Simulation summary

Calculations on Bi at the Σ7 (321)[-111] symmetric tilt grain boundary in fcc Cu (one solute atom per 0.96 nm²) with RPBE (remark: only its sign in r2SCAN was checked against measurements) yield a Rice-Wang change in the work of separation per solute atom (negative if embrittling) (solute left where the cleavage finds it) of -1.05 eV.

With DFT (r2SCAN), we obtain for Bi at the Σ11 (332)[1-10] STGB in bcc Mo (one solute atom per 0.93 nm²) (remark: only its sign was checked against measurements) a Rice-Wang change in the work of separation per solute atom (negative if embrittling) (solute at its most stable site on either fracture surface) of -3.27 eV and a change in the work of separation per area (solute at its most stable site on either fracture surface) of -0.56 J/m².